Calculated properties

Q: What does HSE06 hybrid DFT give for In4Al2PAs5 in No. 1?
A: The volume is 25.9 Å³/atom.

Q: What does GGA-PBEsol give for MgY2MnB in P4/mmm?
A: The magnetic moment is 0.39 μB/atom.

Q: What does r2SCAN meta-GGA give for the (110) surface plane of Ba-Cd compound BaCd2 in No. 74 (11.0 Å thin film)?
A: The density of states within about 0.2 eV of the Fermi level is 0.778 states/eV per atom.

Q: What does r2SCAN+rVV10 give for the (010) surface of SrAgCrTe3 in P21/m (6.3 Å film)?
A: The largest spin moment on one atom is 3.594 μB.